{"formula": "Nb2CuAl", "sg": "#47", "xc": "PET-MAD-S 1.6 (machine-learned potential)", "V/N [Å3/atom]": 15.6}
{"formula": "In2GaAl3N6", "sg": "#8", "case": "under uniaxial strain of -1.2% in the [100] direction", "xc": "PBEsol", "V/N [Å3/atom]": 12.1}